{"formula": "Pb3Sn2SeSTe3", "sg": "C2", "xc": "MACE-MPA-0 (machine-learned potential)", "remark": "doubtful: the cell and its end members may not have kept one structure", "energy relative to the composition-weighted average of Pb3Sn2Se2Te3 and Pb3Sn2S2Te3 in their Imm2 forms [meV per atom]": -0.354}
{"formula": "Al2H3P3O9", "sg": "P63/m", "case": "Cl on the O site (2-fold site), 1 of 18 replaced", "xc": "DFT (PBE)", "calculated widest DOS gap near the Fermi level E_F [eV]": 2.517, "calculated HOMO-LUMO gap [eV]": 1.107}